Computed values

Q: What does r2SCAN+rVV10 shifted to the HSE06 gap give for cadmium hydrazinium sulfate (space group No. 2)?
A: The n∞ is 1.61, the high-frequency dielectric constant is 2.60, the index of refraction n for 589 nm light is 1.62, the birefringence Δn at long wavelengths is 0.014, the birefringence at a wavelength of 589 nm is 0.015 and the Abbe number (νd) is 78.